First-principles data

| Compound | Case | Theory | Remark | Segregation energy from a substitutional site in bulk NiAl (negative if bound) (most stable site) [eV] |
|---|---|---|---|---|
| Ni-site Zn at the [1-10] symmetric tilt Σ3 (111) grain boundary in CsCl-type NiAl | A = 0.57 nm² per solute | PBEsol | not checked against measurements | -0.50 |